Simulation summary

We ran r2SCAN+U on monoclinic MgCo3MnO8 (magnesium cobalt manganese oxide) (C2, #5) (T/K = 600) and found that its lattice contribution to the thermal conductivity parallel to a is 14 W/(m K), its lattice contribution to the b-axis thermal conductivity is 15 W/(m K) and its lattice thermal conductivity along [001] is 8.4 W/(m K).
We ran DFT (r2SCAN) on tetragonal Ta3Ge (tantalum germanide) (I-4, #82) (T/K = 600) and found that its cubic anharmonicity of the forces at classical thermal amplitudes as a percentage of the harmonic term is 17, its percentage contribution of four-phonon processes to the scattering of heat-carrying phonons is 7 and its Wigner coherence term as a percentage of total κL is 7.
We ran DFT (r2SCAN) on orthorhombic SrGa4S7 (strontium gallium sulfide) (Pmn21, #31) (T/K = 300) and found that its frequency ω at which the normalized cumulative κL reaches 50% is 30 cm-1 and its frequency ω at which the normalized cumulative κL reaches 90% is 122 cm-1.
We ran DFT (r2SCAN) on elpasolite Rb2NaAlF6 (Fm-3m, #225) and found that its dominant Raman mode frequency is 531 cm-1, its area % of the strongest Raman peak is 60, its scattering efficiency of the most intense Raman band is 5.5 ×10⁻⁹ per cm per sr, its combined scattering efficiency of all Raman-active modes is 9.2 ×10⁻⁹ per cm per sr and its average high-frequency dielectric constant ε∞ is 2.04.
When conduction electrons in orthorhombic TaSbO4 (Pnna, #52) is calculated with r2SCAN with spin–orbit coupling, the Seebeck coefficient (1e+18 cm⁻³ doping, 900 K) is -786 μV/K, the Seebeck coefficient (1e+19 cm⁻³ doping, 900 K) is -588 μV/K, the Seebeck coefficient (1e+20 cm⁻³ doping, 900 K) is -390 μV/K and the Seebeck coefficient (1e+21 cm⁻³ doping, 900 K) is -195 μV/K.
When monoclinic GaSi3C3N (Pm, #6) (T/K = 600) is calculated with DFT (r2SCAN), the single-grain lattice thermal conductivity κl (a axis, 100 nm grain) is 19 W/(m K), the intragranular κ_lat along the b axis (grain size 100 nm) is 37 W/(m K) and the lattice contribution to the thermal conductivity along c within one grain of size 100 nm is 20 W/(m K).
We ran r2SCAN with spin–orbit coupling on conduction electrons in orthorhombic Cd2ZnSe2S (Cmc21, #36) and found that its Seebeck coefficient (1e+18 cm⁻³ doping, 600 K) is -328 μV/K, its Seebeck coefficient (1e+19 cm⁻³ doping, 600 K) is -149 μV/K and its Seebeck coefficient (1e+20 cm⁻³ doping, 600 K) is -46 μV/K.
We ran DFT (r2SCAN) on Pt6Si5 (P21/m) (at 300 K) and found that its cubic anharmonicity of the forces at classical thermal amplitudes as a percentage of the harmonic term is 18, its percentage contribution of four-phonon processes to the scattering of heat-carrying phonons is 9 and its Wigner coherence term as a percentage of total κL is 12.
We ran DFT (r2SCAN) on tetragonal ZrGeSb (P4/nmm, #129) and found that its average linear thermal expansion coefficient at 1000 K is 11.5 10⁻⁶/K and its average linear thermal expansion coefficient at 1300 K is 11.6 10⁻⁶/K.
We ran r2SCAN+rVV10 on MgCdSn2P4 (I-4) and found that its energy above hull (E_hull) is 0.0 meV atom⁻¹, its cohesive energy per atom is 3.32 eV per atom, its D_calc is 4.14 g/cm3 and its formation energy E_f calculated with spin–orbit coupling (SOC) is -0.283 eV per atom.
We ran DFT (r2SCAN) on tetragonal Ta9VO25 (tantalum vanadium oxide) (I-4, #82) and found that its percent expansion of the a axis for 1% volume expansion is 0.38 and its per cent change in c-axis length for a unit-cell volume change of 1 per cent is 0.24.
When trigonal BaIrSbO6 (P312, #149) is calculated with r2SCAN and HSE06, the frequency of the most intense IR-active phonon is 435 cm-1, the band strength A of the most intense IR absorption is 2401 km/mol, the ΣI_IR is 5929 km/mol and the largest ωLO among the polar modes is 686 cm-1.
When LaAl3(BO3)4 (R32) is calculated with DFT (r2SCAN) (remark: signs depend on the cell's orientation), the r11^ion is -0.50 pm/V and the r41^ion is 0.03 pm/V.
When monoclinic Cd2Ge2AsP3 (C2, #5) (T/K = 600) is calculated with DFT (r2SCAN), the cubic anharmonicity of the forces at classical thermal amplitudes as a percentage of the harmonic term is 25, the percentage contribution of four-phonon processes to the scattering of heat-carrying phonons is 20 and the Wigner coherence term as a percentage of total κL is 2.
When Ca6PtO8 (Fm-3m) is calculated with DFT (r2SCAN), the Fröhlich α (electrons) is 2.43, the conduction-band polaron binding energy is 154 meV, the polaronic electron mass is 1.3 m₀, the Fröhlich polaron coupling constant for holes is 4.77, the stabilisation energy of the hole polaron is 313 meV and the effective longitudinal optical phonon frequency is 61 meV.
We ran r2SCAN+rVV10 on tetragonal Ba3GeS5 (I4/mcm, #140) and found that its average on-site force constant of Ba is 64 N/m, its average on-site force constant of Ge is 282 N/m and its average on-site force constant of S is 104 N/m.
We ran HSE06 with spin–orbit coupling on electrons in Bi2TeO6 (Cmce) and found that its Seebeck coefficient (1e+18 cm⁻³ doping, 900 K) is -538 μV/K, its Seebeck coefficient (1e+19 cm⁻³ doping, 900 K) is -341 μV/K, its Seebeck coefficient (1e+20 cm⁻³ doping, 900 K) is -164 μV/K and its Seebeck coefficient (1e+21 cm⁻³ doping, 900 K) is -69 μV/K.
We ran r2SCAN and HSE06 on orthorhombic Co2CrS4 (cobalt chromium sulfide) (Imma, #74) and found that its frequency of the most intense IR-active phonon is 383 cm-1, its band strength A of the most intense IR absorption is 322 km/mol, its ΣI_IR is 1391 km/mol and its largest ωLO among the polar modes is 405 cm-1.
When cubic Sr11In3Ga4 intermetallic (Fm-3m, #225) is calculated with DFT (r2SCAN), the rms atomic displacement of strontium per Cartesian direction at 0 K is 0.051 Å, the rms atomic displacement of indium per Cartesian direction at 0 K is 0.048 Å and the rms atomic displacement of gallium per Cartesian direction at 0 K is 0.050 Å.
When tetragonal Ba4As2S (I-42d, #122) is calculated with r2SCAN+rVV10 (remark: without LO-TO splitting), the top zone-centre optical mode is 179 cm-1.
When Zr6C3O2 (C2/m) is calculated with DFT (r2SCAN), the temperature coefficient of resistance (TCR) at room temperature is 0.44 % per K, the specific electrical resistance at 77 K is 2.4 micro-ohm cm, the 300 K resistivity of a 8 nm line along the most conductive of the three axes is 40 micro-ohm cm, the current-weighted electron mean free path at room temperature is 7.4 nm, the Drude relaxation time at room temperature is 13 fs and the κe (Wiedemann–Franz, 300 K) is 24 W/(m K).
When holes in YScN2 (P4/mmm) is calculated with HSE06 with spin–orbit coupling, the Seebeck coefficient (1e+18 cm⁻³ doping, 600 K) is 595 μV/K, the Seebeck coefficient (1e+19 cm⁻³ doping, 600 K) is 398 μV/K, the Seebeck coefficient (1e+20 cm⁻³ doping, 600 K) is 215 μV/K and the Seebeck coefficient (1e+21 cm⁻³ doping, 600 K) is 80 μV/K.
We ran DFT (r2SCAN) on Zn2OSe (I-42d) and found that its maximum Pockels coefficient r_max is 1.36 pm/V, its maximum n³r is 20.3 pm/V and its max. EO figure of merit n³r/εr (εr parallel to the field) is 1.81 pm/V.
When Ti2Ir3In2 (R-3m) is calculated with DFT (r2SCAN), the electrical resistivity along the a axis at room temperature is 22 micro-ohm cm and the ρ (I ∥ c) at room temperature is 16 micro-ohm cm.